Compound  Symmetry  Functional  Volume [Å³/atom]
Rb2TaNF4  P4mm  r2SCAN+rVV10  19
Ca4 O1 P1 Sb1  P4/nmm, No. 129  r2SCAN+rVV10  23